Au₂BrF [#109] / SevenNet-0+D3(BJ) (machine-learned potential) (remark: doubtful: it relaxed to a cell whose proportions differ from the given one's by over 8%) / single-crystal elastic constant C44: 7.40 GPa / νH: 0.387 / polycrystalline longitudinal sound velocity: 1.970 km s⁻¹ / transverse elastic wave velocity in the polycrystal: 0.846 km s⁻¹ / Debye temperature from elastic constants: 105.4 K
YScGaN₃ [#44] / PET-OMat-S (machine-learned potential) / volume: 12 Å³ per atom
Mn2STe [P21/m] / SevenNet-0 (machine-learned potential) / lowest q = 0 optical phonon frequency ν_opt (minus sign if imaginary): 44.17 cm-1
NaCl-type LaSb, at 0.5 GPa / LDA (VWN) / electronic DOS in a window of about ±0.2 eV centered on the Fermi energy: 0.141 states/eV per atom